First-principles data

Formula; Space group; System; Functional; Remark; Result
cubic diamond (carbon); -; W_C defect, charge 0, spin 1, about Td symmetry, nucleus: C with 4 C at 1.53 to 1.55 Å, 4.38 Å from the atom with the most spin, mean of 12 alike; r²SCAN on HSE06 geometries; in a test radical the isotropic part was over 25% off the all-electron value; "isotropic ¹³C hyperfine coupling a 1.06 MHz; axial ¹³C hyperfine coupling b (A∥ = a + 2b) 0.22 MHz"
4H-SiC; P63mc; B on C's site next to Ge on Si's site, 4H polytype, charge 0, spin 1/2, on the hexagonal site of Si and the quasi-cubic site of C, about C1 symmetry, nucleus: C with 4 Si at 1.89 Å, 6.2 Å from the atom with the most spin; DD-PBE0 on HSE06 geometries; -; "isotropic ¹³C hyperfine coupling a 5.09 MHz; axial ¹³C hyperfine coupling b (A∥ = a + 2b) 6.96 MHz; net spin on the atom (in its Voronoi cell) 0.060 electrons"